We ran TASK on near-interface oxygen vacancy in a-Al2O3/a-SiO2 (within a-Al2O3, 4.1 Å beyond interface 2, first shell of 3 Al) (remark: one site in one model; shallow levels aren't counted; includes a wider rearrangement of the stack; the carrier is trapped on other atoms nearby; a lower structure may be missing) and found that its stable charge with the Fermi level at the VBM of amorphous Al2O3 is 2 e and its stable charge with the Fermi level at the CBM of amorphous Al2O3 is 0.00 e.